{"formula": "MgCd3S4", "sg": "P3m1", "xc": "DFT-r2SCAN", "volume per atom [Å3/atom]": 25}